Simulation summary

compound & system & theory & remark & defect formation energy at the boundary minus that of the same defect in bulk RhAl [eV] \\
\hline
Σ3 (111)[1$\bar{1}$0] symmetric tilt grain-boundary diffusion of interstitial O in CsCl-type RhAl & - & RPBE & not checked against measurements & -1.01 \\
diffusion of the interstitial O along the coincidence interface of RhAl(110) with O-terminated α-quartz SiO2(0001) & domain-matched at 10:6 surface unit cells, 0° twist, SiO$_{2}$ carrying strains of 0.9% and -1.1% & r²SCAN & this method missed its lab check; an idealized interface; metastable, as the host can rebuild around the defect; some host atoms leave their sites in the lowest form & -2.76 \\